At the r²SCAN+rVV10 level, the reaction [C7H17NO2Si]H* + HfCl4 → [C7H17NO2Si]HfCl3* + HCl at a full inhibitor layer of (3-aminopropyl)triethoxysilane (bound by APTES + H* → SiC7H18NO2* + C2H6O; 1.4 per nm²) on a-SiO2 (4.1 OH/nm²) (A = 1.45 nm² per cell) (remark: not checked against measurements; from a constrained structure, not a true saddle; one patch of a glass that a learned potential made; the products lie above the transition state; the slab has a lower form) shows a transition-state energy (relative to the separated reactants) of 0.31 eV.